Simulation summary

| Formula | Symmetry | Theory | RI (589 nm, ⊥ bc plane) | Refractive index at 589 nm for light polarized along c | Refractive index along the b axis at 589 nm |
|---|---|---|---|---|---|
| Ca2 O8 Sn3 | C2/m, No. 12 | r2SCAN shifted to the HSE06 gap | 1.82 | 1.86 | 1.87 |